HfZrCN (P4/mmm), (110) surface, 9.2 Å film by RPBE => WF 2.81 eV
CsAlO2 (Fd-3m), Ge_{Al}, on 1 of 8 sublattice sites by DFT (PBE) (remark: doubtful: it includes the strain energy of another functional's geometry) => energy of substitution 5.58 eV